| formula | theory | remark | Eth (thermochemical, 0 K) [eV] |
|---|---|---|---|
| gas-phase dissociative ionization e⁻ + SiMe2(NHSiMe3) → SiMe(NHSiMe3) + CH3⁺ + 2 e⁻ | r²SCAN-D4//ωB97X-D3(BJ) | not checked against measurements | 12.38 |
| the gas-phase dissociative ionization e⁻ + AlH3(NEtMe2) → AlH3⁺ + NEtMe2 + 2 e⁻ | r²SCAN-D4//ωB97X-D3(BJ) | not checked against measurements | 11.54 |
| the gas-phase dissociative electron attachment e⁻ + BrCl → Br⁻ + Cl | ωB97M-V//ωB97X-D3(BJ) | not checked against measurements | -1.07 |
| gas-phase negative ion formation via e⁻ + V(O)H3 → V(O)H2 + H⁻ | CCSD(T)//ωB97X-D3(BJ) | not checked against measurements; some of this molecule's thresholds have a large triples correction | 1.55 |
| the gas-phase dissociative ionization e⁻ + ZnEtBr → ZnBr⁺ + C2H5 + 2 e⁻ | r²SCAN-D4//ωB97X-D3(BJ) | not checked against measurements | 11.56 |
| gas-phase dissociative ionization e⁻ + Rh(allyl)(CO)2 → Rh(allyl)(CO) + CO⁺ + 2 e⁻ | B2GP-PLYP-D3(BJ)//ωB97X-D3(BJ) | not checked against measurements | 16.07 |
| the gas-phase ion-pair formation e⁻ + TeF4 → TeF3⁺ + F⁻ + e⁻ | B2GP-PLYP-D3(BJ)//ωB97X-D3(BJ) | not checked against measurements | 9.42 |
| dissociative electron attachment to gas-phase RhO2 yielding RhO⁻ + O | ωB97M-V//ωB97X-D3(BJ) | not checked against measurements; unsure, as CCSD(T) disagrees | 2.54 |